{"compound": "Hf6TiN7", "space_group": "R-3m", "system": "oxygen substituting for nitrogen (site 2 of 4), dopant: O, 4.76%", "method": "r2SCAN meta-GGA", "lattice parameter a [angstrom]": 3.181, "lattice parameter c [angstrom]": 54.34, "⟨d⟩ from the doped site to its 6 NNs [angstrom]": 2.356, "change in average atomic volume [%]": 0.188}
{"compound": "HfZr2Pd", "space_group": "P4/mmm", "system": "nickel substituting for palladium, 1/8 substitution", "method": "r2SCAN meta-GGA", "lattice parameter a [angstrom]": 3.270, "lattice parameter c [angstrom]": 7.609, "⟨d⟩ from the doped site to its 8 NNs [angstrom]": 2.851, "change in average atomic volume [%]": -0.615}
{"compound": "RuCo2Ni2Al5", "space_group": "Cm", "method": "GGA-PBEsol", "lattice parameter a [angstrom]": 7.041, "unit-cell parameter b [angstrom]": 4.066, "lattice parameter c [angstrom]": 8.632}
{"compound": "SrLaAg2Ge2", "space_group": "P-3m1", "method": "GGA-PBEsol", "lattice parameter a [angstrom]": 4.531, "lattice parameter c [angstrom]": 8.037}
{"compound": "Mg3Cd2Zn3S8", "space_group": "Pm", "system": "indium substituting for magnesium (site 3 of 3), 1/6 substitution", "method": "r2SCAN meta-GGA", "lattice parameter a [angstrom]": 6.913, "unit-cell parameter b [angstrom]": 3.981, "lattice parameter c [angstrom]": 13.12, "⟨d⟩ from the doped site to its 4 NNs [angstrom]": 2.609, "change in average atomic volume [%]": 1.875}
{"compound": "Ag5Al6", "space_group": "C2/m", "method": "r2SCAN meta-GGA", "lattice parameter a [angstrom]": 9.313, "unit-cell parameter b [angstrom]": 2.868, "lattice parameter c [angstrom]": 13.53, "density [g/cm³]": 6.443, "avg. NN distance rNN [angstrom]": 2.762, "lattice parameter β (conventional cell) [deg]": 90.64}
{"compound": "Rb2K2BeAs2", "space_group": "R-3m", "method": "HSE06 hybrid DFT", "lattice parameter a [angstrom]": 5.771, "lattice parameter c [angstrom]": 26.88, "density [g/cm³]": 2.622, "avg. NN distance rNN [angstrom]": 2.890, "minimum atomic pair distance r_min [angstrom]": 2.073}
{"compound": "ZrSeTe", "space_group": "P2_1/m", "system": "bromine substituting for tellurium, dopant: Br, 12.5%", "method": "r²SCAN+D3(BJ)", "lattice parameter a [angstrom]": 6.583, "unit-cell parameter b [angstrom]": 3.872, "lattice parameter c [angstrom]": 6.692, "⟨d⟩ from the doped site to its 3 NNs [angstrom]": 2.869, "change in average atomic volume [%]": -1.169}